First-principles data

compound; case; theory; remark; transition level above valence band of 4H-SiC (-1/-2) [eV]
near-interface C_Si defect in SiO₂/4H-SiC(11-20); layer: amorphous SiO₂, distance from interface 2: 2.1 Å, bonded atoms: 4 O; r2SCAN; "one site in one model; includes a wider rearrangement of the stack; its rebonding leaves an atom further out short of a bond; involves a charge that breaks a bond of the interface's own; not converged with the cell's size; its depth differs with its charge; the same calculation in HSE06 missed its lab check"; 1.83